First-principles data

rVV10 run on SnGe2Sb2Te6 (Cm), Cu substituting for Ge (site 1 of 2), 1 in 6 finished: density of states N(E) averaged over approximately EF ± 0.4 eV = 0.211 states/eV per atom
PBEsol run on rhombohedral ordered MgIn0.5Al1.5O4 (R-3m, rhombohedral), neutral point defect In_Al, 28-atom cell, μi = μi(pure element) (remark: doubtful) finished: E_form = 4.61 eV
revPBE run on orthorhombic Ni3PtPd2Au2 (Fmm2, orthorhombic) (remark: doubtful: it includes the strain energy of another functional's geometry) finished: enthalpy of formation = 0.10 eV per atom
PBE run on orthorhombic ZrTi2N3 (Immm, orthorhombic) finished: density of states N(E) averaged over approximately EF ± 0.2 eV = 0.401 states/eV per atom
PBEsol run on monoclinic ordered In0.2Ga0.8P (Cm, monoclinic) finished: wavenumber of the lowest-lying optical phonon at the Brillouin zone centre (negative if imaginary) = 65.49 1/cm
r2SCAN run on bcc indium, (001) surface, 5.7 Å thick layer (remark: doubtful: it includes the strain energy of another functional's geometry) finished: specific surface energy = 0.48 J m-2 [measured: In (phase not stated): mean surface energy 0.674 J/m² (high temperature, printed temperature unit doubtful)]
LDA run on epsilon-Ti2N (P42/mnm), (001) surface, 6.0 Å film (remark: doubtful: it includes the strain energy of another functional's geometry) finished: specific surface energy = 3.14 J m-2
PET-MAD-S 1.6+D3(BJ) (machine-learned potential) run on GaAlSb2 (R3m), neutral Ga vacancy, 28-atom cell, from the pure elements finished: E_form = 2.65 eV
r2SCAN run on orthorhombic tantala (Pmmn, orthorhombic), (010) surface, 13.1 Å thick layer (remark: doubtful: it includes the strain energy of another functional's geometry) finished: specific surface energy = 0.85 J m-2
PBEsol run on full-Heusler TiFe2Sn, (110) surface, 4.2 Å thick layer (remark: doubtful) finished: density of states N(E) averaged over approximately EF ± 0.2 eV = 1.615 states/eV per atom
r2SCAN run on trigonal NbSSe (P3m1, trigonal), neutral point defect V_S (site 1 of 4), 36-atom cell, μi = μi(pure element) (remark: doubtful: it includes the strain energy of another functional's geometry) finished: E_form = 2.58 eV
r2SCAN run on rhombohedral BaTaO3 (R-3m, rhombohedral), (111) biaxial strain, ε∥ = -2% finished: density of states N(E) averaged over approximately EF ± 0.4 eV = 0.225 states/eV per atom
PET-MAD-S 1.6 (machine-learned potential) run on WMoGe2Si2 (Cmmm), neutral W vacancy, 36-atom cell, from the pure elements finished: E_form = 2.63 eV
r2SCAN run on beta-tungsten finished: density of states N(E) averaged over approximately EF ± 0.2 eV = 0.270 states/eV per atom
PBE run on Co5Cu (Cm) finished: calculated band-gap energy = 0.00 eV
PBEsol run on trigonal Sn5SiGe6 (P31m, trigonal) finished: incompressibility = 56 GPa